## Ge(100)-(2×1)-Cl with Cl–Ge–Ge–Cl dimers, after uptake of 18.8 O per nm², 1.28 nm² cell
r2SCAN+rVV10 results
remark: a rebuilt layer, which a real surface needn't reach
⟨q_Bader⟩ before modification, lifted surface Ge bonded to 3 added O: 0.41 e
average Bader atomic charge after the modification, for lifted surface Ge bonded to 3 of the added O: 2.40 e